First-principles data

Task: estimate the HSE06 result for orthorhombic MgSmCsTe₃ [Cmcm] (remark: 4f levels left out).
Answer: calculated energy band gap 2.30 eV

Task: estimate the r2SCAN result for rhombohedral Zn₉La₂Sr [R3̄m].
Answer: interband part of Im ε(ω) at a photon energy of 3 eV 9.6 and interband part of Im ε(ω) at a photon energy of 5 eV 5.6

Task: estimate the r2SCAN result for triclinic Ga₃Zn₂Y [P1̄].
Answer: DOS at EF 0.26 per eV per atom

Q: What does r2SCAN give for orthorhombic GaNaOSe [Pmc2₁]?
A: The energy above the hull (EAH) is 9 meV/atom, the atomization energy per atom is 3.86 eV per atom and the mass density is 3.90 g cm⁻³.

Task: estimate the r²SCAN+rVV10 result for orthorhombic AlScBa₂Se₅ [Cmc2₁].
Answer: average Bader volume per Ba atom 26.5 Å3, average Bader volume per Sc atom 11.1 Å3, average Bader volume per Al atom 6.4 Å3 and average Bader volume per Se atom 36.2 Å3

Task: estimate the r²SCAN+rVV10 result for orthorhombic NaRb₂I₃ [Immm].
Answer: me* 0.34 m_0

Q: What does r2SCAN give for monoclinic InCa₄Si [C2/c]?
A: The absorption cross section per particle volume (C_abs/V) for a small sphere immersed in water, 400 to 700 nm is 31 μm²/μm³ and the absorption cross section per particle volume (C_abs/V) for a small sphere immersed in water, 700 to 1350 nm is 5.3 μm²/μm³.

Task: estimate the r²SCAN+U shifted to the HSE06 gap result for orthorhombic AlGaMnO₄ [Cmcm].
Answer: a-axis refractive index at 589 nm 1.82, RI at 589 nm (along b) 1.86 and nc(589 nm) 1.85